Simulation summary

According to HSE06+BSE, CS2 (P4_2/mnm) has a binding energy E_bind of the lowest momentum-direct exciton of 2.849 eV and a first bright exciton energy E_X of 3.382 eV.
At the HSE06+BSE level, LaYSi2O7 (C2) (100% unlike-species pairs, C2 ordering) (remark: doubtful) shows a binding energy E_bind of the lowest momentum-direct exciton of 0.879 eV and a real part of the complex refractive index at 589 nm with excitonic effects of 1.819.
According to HSE06+BSE, S (C2/c) has a binding energy E_bind of the lowest momentum-direct exciton of 0.665 eV and a first bright exciton energy E_X of 2.467 eV.
At the HSE06+BSE level, BaHfAsPO8 (Cm) ((100) plane strained biaxially by +1.6%) shows a binding energy E_bind of the lowest momentum-direct exciton of 1.570 eV, a first bright exciton energy E_X of 4.854 eV and a real part of the complex refractive index at 589 nm with excitonic effects of 1.802.